DFT results

Q: What does r2SCAN+rVV10 give for a neutral 180° domain wall in SnS-type monolayer SnGeS₂ with Ge and S on top and Sn and S at the bottom (wall initially centred on an upper-metal row, two walls per 6-cell supercell) (remark: not checked against measurements; the wall may be at a saddle, and functionals differ widely)?
A: The domain-wall energy per unit length (negative when stripes are favoured) is 150.20 meV/Å and the max. polar off-centering between DWs divided by the monodomain value is 1.09.